Formula, Symmetry, Case, Functional, Remark, Ionization energy [eV]
Mg2MnCl6, -, "S substituting for Cl (next to 1 Mg and 2 Mn) in a sheet, 1 in 18", DFT-HSE06, -, 7.03
Bi4S5Se, C2/m, "(010) surface, 6.1 Å film", PBEsol+D3, -, 5.21
RuWO₅, Amm2, "(110) slab, 5.4 Å thick film", TM, -, 6.39
CdPo, F-43m, "(110) surface, 14.2 Å film", r2SCAN+D3(BJ), -, 5.05
KRhSe2, P-3m1, "(10-10) surface, 9.9 Å film", HISS+SOC, -, 4.90
Rb₂TeBr₆ (rubidium hexabromotellurate), I4/m, "(101) slab, 12.4 Å thick film", DFT-PBEsol, -, 6.13
ordered PtS₀.₅SeTe₀.₅, P2₁, "2D sheet, 3 ML", mTASK, doubtful, 5.67
ordered Hf₀.₅Ti₀.₅S₂, P2₁, "(100) slab, 5.8 Å thick film", DFT-HSE06, -, 5.86